When an O atom (bonded to 2 In and 1 Ga at 1.84 to 2.12 Å) in amorphous In-Ga-Zn-O (In:Ga:Zn = 2:1:1) (undefected host, quenched structure no. 7) is calculated with r2SCAN with semicore states (remark: such values missed their lab check; a learned potential made the glass), the nuclear quadrupole coupling constant C_Q of ¹⁷O is 5.30 MHz. We ran HSE06 on r2SCAN geometries on an O atom (bonded to 2 In and 1 Ga; 2.47 Å from the defect) at an O vacancy holding one H (charge -1; as H on metal; the missing O was bonded to 3 In; nearest metals In at 1.9 Å, In at 2.2 Å, In at 2.4 Å, In at 2.5 Å and Ga at 3.6 Å) in amorphous In-Ga-Zn-O (In:Ga:Zn = 5:1:6) (remark: such values missed their lab check; a learned potential made the glass; it may ionize in a larger cell; metals trap two of the electrons, and in HSE06 such forms are almost never as stable as charge +1; includes a lasting rearrangement of the glass) and found that its nuclear quadrupole coupling constant C_Q of ¹⁷O is 5.41 MHz. We ran LAK on r2SCAN geometries on an O atom (bonded to 2 In and 1 Ga; 3.28 Å from the defect) at an O vacancy holding one H (charge +1; as H on metal; the missing O was bonded to 1 In and 2 Ga; nearest metals Ga at 2.1 Å, In at 2.3 Å, Ga at 2.7 Å, Ga at 3.3 Å and In at 3.5 Å) in amorphous InGaO_x (In/Ga = 3/1) (remark: such values missed their lab check; a learned potential made the glass) and found that its nuclear quadrupole coupling constant C_Q of ¹⁷O is 5.82 MHz. When an O atom (bonded to 1 Ga and 3 Zn; 2.55 Å from the defect) at interstitial H (charge +1; as a hydroxyl; nearest metals Zn at 2.4 Å, Zn at 2.6 Å, Zn at 2.6 Å, Zn at 2.6 Å and Zn at 2.7 Å) in amorphous GaZnO_x (Ga/Zn = 1/5) is calculated with r²SCAN (remark: such values missed their lab check; a learned potential made the glass), the nuclear quadrupole coupling constant C_Q of ¹⁷O is -3.08 MHz and the quadrupole asymmetry parameter η is 0.45. When an O atom (bonded to 1 In, 1 Ga and 2 Zn; 3.61 Å from the defect) at interstitial H (charge -1; as a hydroxyl; nearest metals Zn at 2.6 Å, Zn at 2.6 Å, Ga at 2.6 Å, Ga at 2.6 Å and In at 2.9 Å) in amorphous In-Ga-Zn oxide (In:Ga:Zn = 1:1:2) is calculated with LAK on r2SCAN geometries (remark: such values missed their lab check; a learned potential made the glass; metals trap two of the electrons, and in HSE06 such forms are almost never as stable as charge +1; includes a lasting rearrangement of the glass), the nuclear quadrupole coupling constant C_Q of ¹⁷O is 3.81 MHz. When an O atom (bonded to 3 In; 3.66 Å from the defect) at interstitial H (charge -1; as H on metal; nearest metals In at 1.8 Å, In at 2.2 Å, Ga at 2.6 Å, In at 2.8 Å and In at 3.4 Å) in amorphous In-Ga-Zn oxide (In:Ga:Zn = 3:1:1) is calculated with LAK on r2SCAN geometries (remark: such values missed their lab check; a learned potential made the glass; usually not the lowest form at this charge; includes a lasting rearrangement of the glass), the nuclear quadrupole coupling constant C_Q of ¹⁷O is 4.21 MHz. We ran LAK on r2SCAN geometries on an O atom (bonded to 1 In and 3 Zn at 1.96 to 2.21 Å) in amorphous In-Ga-Zn-O (In:Ga:Zn = 2:1:2) (undefected host, quenched structure no. 4) (remark: such values missed their lab check; a learned potential made the glass; the sign means little, as η is near 1) and found that its nuclear quadrupole coupling constant C_Q of ¹⁷O is -3.30 MHz. When an O atom (bonded to 4 In; 3.37 Å from the defect) at interstitial H (charge +1; as a hydroxyl; nearest metals In at 2.5 Å, In at 2.6 Å, In at 2.7 Å, In at 2.9 Å and In at 3.0 Å) in amorphous InZnO_x (In/Zn = 5/1) is calculated with r²SCAN (remark: such values missed their lab check; a learned potential made the glass), the nuclear quadrupole coupling constant C_Q of ¹⁷O is -1.89 MHz and the quadrupole asymmetry parameter η is 0.87. We ran r²SCAN on an O atom (bonded to 2 In and 2 Zn; 2.59 Å from the defect) at interstitial H (charge -1; as H on metal; nearest metals In at 1.8 Å, Zn at 2.1 Å, In at 2.6 Å, Zn at 2.8 Å and In at 3.0 Å) in amorphous In-Ga-Zn-O (In:Ga:Zn = 4:1:1) (remark: such values missed their lab check; a learned potential made the glass; usually not the lowest form at this charge) and found that its nuclear quadrupole coupling constant C_Q of ¹⁷O is -1.61 MHz and its quadrupole asymmetry parameter η is 0.60. When an O atom (bonded to 1 In and 3 Zn at 1.99 to 2.37 Å) in amorphous In-Ga-Zn-O (In:Ga:Zn = 1:1:4) (undefected host, quenched structure no. 4) is calculated with r2SCAN with semicore states (remark: such values missed their lab check; a learned potential made the glass), the nuclear quadrupole coupling constant C_Q of ¹⁷O is -2.84 MHz. We ran LAK on r2SCAN geometries on an O atom (neighbours Ga at 1.89 Å (which has 4 O), In at 2.08 Å (4 O), In at 2.18 Å (5 O); 2.12 Å from the defect) at an O vacancy (charge +2; the missing O was bonded to 2 In and 1 Ga; nearest metals In at 2.2 Å, In at 2.4 Å, Ga at 2.8 Å, Ga at 3.1 Å and Ga at 3.4 Å) in amorphous InGaO_x (In/Ga = 1/1) (remark: such values missed their lab check; a learned potential made the glass; includes a lasting rearrangement of the glass) and found that its nuclear quadrupole coupling constant C_Q of ¹⁷O is 5.12 MHz and its quadrupole asymmetry parameter η is 0.61. We ran LAK on r2SCAN geometries on an O atom (bonded to 2 Ga and 1 Zn at 1.85 to 2.01 Å) in amorphous GaZnO_x (Ga/Zn = 2/1) (undefected host, quenched structure no. 2) (remark: such values missed their lab check; a learned potential made the glass) and found that its nuclear quadrupole coupling constant C_Q of ¹⁷O is 4.60 MHz. When an O atom (bonded to 3 In and 1 Zn at 1.98 to 2.33 Å) in amorphous InZnO_x (In/Zn = 1/1) (undefected host, quenched structure no. 3) is calculated with r2SCAN with semicore states (remark: such values missed their lab check; a learned potential made the glass), the nuclear quadrupole coupling constant C_Q of ¹⁷O is 3.07 MHz. We ran HSE06 on r2SCAN geometries on an O atom (bonded to 1 In, 2 Ga and 1 Zn; 2.63 Å from the defect) at interstitial H (charge -1; as a hydroxyl; nearest metals Ga at 2.4 Å, Ga at 2.4 Å, In at 2.6 Å, In at 2.7 Å and In at 2.9 Å) in amorphous phase of InGaZnO4 (3 K/ps quench) (remark: such values missed their lab check; a learned potential made the glass; metals trap two of the electrons, and in HSE06 such forms are almost never as stable as charge +1) and found that its nuclear quadrupole coupling constant C_Q of ¹⁷O is -1.21 MHz. We ran r²SCAN on an O atom (bonded to 1 In and 3 Zn; 3.59 Å from the defect) at an O vacancy (charge 0; the missing O was bonded to 2 In, 1 Ga and 1 Zn; nearest metals In at 1.9 Å, In at 2.2 Å, Ga at 2.4 Å, Zn at 3.0 Å and Zn at 3.4 Å) in amorphous In-Ga-Zn oxide (In:Ga:Zn = 2:1:3) (remark: such values missed their lab check; a learned potential made the glass; includes a lasting rearrangement of the glass) and found that its nuclear quadrupole coupling constant C_Q of ¹⁷O is -1.82 MHz and its quadrupole asymmetry parameter η is 0.23. We ran r²SCAN on an O atom (bonded to 4 Ga; 3.83 Å from the defect) at an O vacancy (charge 0; the missing O was bonded to 2 In and 2 Ga; nearest metals In at 2.0 Å, In at 2.0 Å, Ga at 2.1 Å, Ga at 2.5 Å and Ga at 3.1 Å) in amorphous InGaO_x (In/Ga = 1/5) (remark: such values missed their lab check; a learned potential made the glass) and found that its nuclear quadrupole coupling constant C_Q of ¹⁷O is 2.69 MHz and its quadrupole asymmetry parameter η is 0.51. We ran r²SCAN on an O atom (bonded to 1 In and 3 Zn; 3.88 Å from the defect) at an O vacancy holding two H (charge +2; as one H on metal and a hydroxyl; the missing O was bonded to 3 In and 1 Zn; nearest metals Zn at 2.1 Å, In at 2.1 Å, In at 2.2 Å, In at 2.7 Å and Zn at 2.8 Å) in amorphous In-Zn oxide (In:Zn = 1:3) (remark: such values missed their lab check; a learned potential made the glass) and found that its nuclear quadrupole coupling constant C_Q of ¹⁷O is -2.89 MHz and its quadrupole asymmetry parameter η is 0.76. We ran r²SCAN on an O atom (bonded to 3 In; 3.03 Å from the defect) at an O vacancy (charge +2; the missing O was bonded to 3 In; nearest metals In at 2.4 Å, In at 2.6 Å, In at 2.8 Å, In at 3.8 Å and In at 3.9 Å) in amorphous In2O3 (remark: such values missed their lab check; a learned potential made the glass) and found that its nuclear quadrupole coupling constant C_Q of ¹⁷O is 4.32 MHz and its quadrupole asymmetry parameter η is 0.69. We ran LAK on r2SCAN geometries on an O atom (bonded to 1 In and 2 Zn; 3.53 Å from the defect) at interstitial H (charge +1; as a hydroxyl; nearest metals In at 2.6 Å, In at 2.6 Å, In at 2.7 Å, Ga at 2.8 Å and In at 3.0 Å) in amorphous In-Ga-Zn-O (In:Ga:Zn = 4:2:3) (remark: such values missed their lab check; a learned potential made the glass) and found that its nuclear quadrupole coupling constant C_Q of ¹⁷O is 3.88 MHz. We ran LAK on r2SCAN geometries on an O atom (bonded to 4 Zn; 3.88 Å from the defect) at interstitial H (charge +1; as a hydroxyl; nearest metals Ga at 2.4 Å, Zn at 2.5 Å, Zn at 2.5 Å, Zn at 2.6 Å and Zn at 2.8 Å) in amorphous GaZnO_x (Ga/Zn = 1/2) (remark: such values missed their lab check; a learned potential made the glass; includes a lasting rearrangement of the glass) and found that its nuclear quadrupole coupling constant C_Q of ¹⁷O is -1.84 MHz. We ran r²SCAN on an O atom (bonded to 3 Ga; 3.48 Å from the defect) at interstitial H (charge -1; as a hydroxyl; nearest metals Zn at 2.4 Å, Ga at 2.4 Å, Ga at 2.9 Å, Ga at 3.1 Å and Ga at 3.6 Å) in amorphous GaZnO_x (Ga/Zn = 5/1) (remark: such values missed their lab check; a learned potential made the glass; metals trap two of the electrons, and in HSE06 such forms are almost never as stable as charge +1; includes a lasting rearrangement of the glass) and found that its nuclear quadrupole coupling constant C_Q of ¹⁷O is 5.24 MHz and its quadrupole asymmetry parameter η is 0.09. We ran r²SCAN on an O atom (bonded to 3 Ga at 1.82 to 2.03 Å) in amorphous In-Ga oxide (In:Ga = 1:2) (defect-free, quenched sample 1) (remark: such values missed their lab check; a learned potential made the glass) and found that its nuclear quadrupole coupling constant C_Q of ¹⁷O is 5.20 MHz and its quadrupole asymmetry parameter η is 0.84. We ran HSE06 on r2SCAN geometries on an O atom (bonded to 1 Ga and 2 Zn at 1.82 to 2.00 Å) in amorphous In-Ga-Zn oxide (In:Ga:Zn = 5:1:3) (defect-free, quenched sample 4) (remark: such values missed their lab check; a learned potential made the glass) and found that its nuclear quadrupole coupling constant C_Q of ¹⁷O is 4.62 MHz. When an O atom (bonded to 3 Ga; 3.46 Å from the defect) at interstitial H (charge -1; as a hydroxyl; nearest metals Ga at 2.5 Å, Ga at 2.5 Å, Ga at 2.8 Å, Ga at 3.0 Å and Ga at 3.0 Å) in Ga2O3 in the amorphous phase is calculated with LAK on r2SCAN geometries (remark: such values missed their lab check; a learned potential made the glass; metals trap two of the electrons, and in HSE06 such forms are almost never as stable as charge +1; includes a lasting rearrangement of the glass), the nuclear quadrupole coupling constant C_Q of ¹⁷O is 4.95 MHz. When an O atom (bonded to 1 In, 1 Ga and 1 Zn; to 1 In, 2 Ga and 1 Zn without the defect; 3.85 Å from the defect) at interstitial H (charge -1; as a hydroxyl; nearest metals Ga at 2.5 Å, Ga at 2.6 Å, Ga at 2.6 Å, In at 2.9 Å and In at 2.9 Å) in amorphous In-Ga-Zn-O (In:Ga:Zn = 2:3:1) is calculated with HSE06 on r2SCAN geometries (remark: such values missed their lab check; a learned potential made the glass; it may ionize in a larger cell; metals trap two of the electrons, and in HSE06 such forms are almost never as stable as charge +1; the sign means little, as η is near 1), the nuclear quadrupole coupling constant C_Q of ¹⁷O is -5.25 MHz. When an O atom (bonded to 2 In, 1 Ga and 1 Zn at 1.92 to 2.31 Å) in amorphous In-Ga-Zn-O (In:Ga:Zn = 3:1:2) (undefected host, quenched structure no. 4) is calculated with r2SCAN with semicore states (remark: such values missed their lab check; a learned potential made the glass; the sign means little, as η is near 1), the nuclear quadrupole coupling constant C_Q of ¹⁷O is 2.61 MHz. When an O atom (bonded to 4 Zn; 2.82 Å from the defect) at an O vacancy holding one H (charge +1; as H on metal; the missing O was bonded to 1 In and 3 Zn; nearest metals Zn at 1.9 Å, Zn at 2.0 Å, In at 2.4 Å, Zn at 2.8 Å and Zn at 3.1 Å) in amorphous InZnO_x (In/Zn = 1/5) is calculated with LAK on r2SCAN geometries (remark: such values missed their lab check; a learned potential made the glass), the nuclear quadrupole coupling constant C_Q of ¹⁷O is 1.59 MHz. When an O atom (bonded to 1 In, 1 Ga and 1 Zn at 1.82 to 2.09 Å) in amorphous In-Ga-Zn-O (In:Ga:Zn = 1:2:1) (undefected host, quenched structure no. 3) is calculated with r2SCAN with semicore states (remark: such values missed their lab check; a learned potential made the glass), the nuclear quadrupole coupling constant C_Q of ¹⁷O is 5.92 MHz. When an O atom (bonded to 1 Ga and 2 Zn; 3.06 Å from the defect) at an O vacancy holding two H (charge +2; as one H on metal and a hydroxyl; the missing O was bonded to 2 Ga and 2 Zn; nearest metals Ga at 1.8 Å, Zn at 2.6 Å, Zn at 2.9 Å, Ga at 3.0 Å and Zn at 3.1 Å) in amorphous Ga-Zn oxide (Ga:Zn = 1:1) is calculated with LAK on r2SCAN geometries (remark: such values missed their lab check; a learned potential made the glass), the nuclear quadrupole coupling constant C_Q of ¹⁷O is 3.98 MHz.